At the DFT-HSE06 level, interstitial hydrogen near the interface between amorphous Y2O3 and the underlying amorphous SiO2 (z = 3.9 Å into a-SiO2 (z = 0 at interface 1), nearest bonded atoms 1 O at q = +1 and 1 Si at q = -1) (remark: one site in one model; this method missed its lab check) shows an isotropic hyperfine coupling constant A_iso of the 1H nucleus with the most spin density, charge state 0 of 1455.2 MHz.